{"formula": "Cs2PdBr4", "sg": "P4/mmm", "xc": "r2SCAN+rVV10", "net magnetic moment μ [μB/atom]": 0.00}
{"formula": "RaBeSe2", "sg": "P21/c", "xc": "r2SCAN+rVV10", "theoretical energy band gap [eV]": 2.80}
{"formula": "H2N–Si–S–Si(O)–OH surface dimer under −0.5% strain", "xc": "r2SCAN ΔSCF with a full core hole", "core-level shift (CLS) of O 1s [eV]": 0.39, "Si 2p core-level shift of the left atom [eV]": 1.11, "ΔBE(Si 2p, right atom) [eV]": 1.91}
{"formula": "Ti2MoSn", "sg": "P4/mmm", "case": "interstitial He", "xc": "r2SCAN", "interstitial helium binding energy [eV]": -3.25, "volume occupied by a single inserted He atom [Å3]": 7.7, "ΔM_tot of the cell on adding one He atom [μB]": 0.00}